Simulation summary

Crystal, Symmetry, System, Method, Remark, Result
rhombohedral ordered Sc0.5In0.5N, R-3m, -, PET-OMat-S (machine-learned potential), without LO-TO splitting, highest phonon wavenumber at q = 0 (without LO–TO splitting) 545 cm⁻¹
NbW2MoSe8, Imm2, +2.25% biaxial strain in the (010) plane, PBE+D3(BJ), -, lattice constant a 3.391 Å; unit cell dimension b 25.02 Å; c lattice constant 5.877 Å; ρ 7.915 g cm⁻³; average distance from each atom to its closest neighbor 2.555 Å; shortest bond length from Se to its first coordination sphere 2.548 Å